Formula & System & Theory & Remark & Sphere-integrated spin magnetization of the escaping fragment at 100.76 fs [Bohr magnetons] & Sphere-integrated spin magnetization of the escaping fragment at 121.87 fs [Bohr magnetons] \\
\hline
rearranged form of amorphous Al2O3 with F, then modified (O replaced by 2 F: 1.8 per nm²) & recoil ejection of AlF from the surface, single trajectory, 13.15 eV kick to the whole AlF group along the outward normal (1 Al-O and 3 Al-F surface bonds, Al 1.46 Å below the topmost atom), 1.11 nm² cell at 0 K, fragment taken as the kicked atoms with the ligands they carried, less any lost on the way & r2SCAN molecular dynamics & a learned potential made the glass & 0.18 & 0.27 \\